Within r²SCAN+rVV10, K2TeSe2 (Cmc21) is found to have a volumetric mass density of 3.86 g cm⁻³, an E_hull (compound itself excluded from the hull) of -47 meV/atom and a cohesive energy of the solid of 2.93 eV per atom.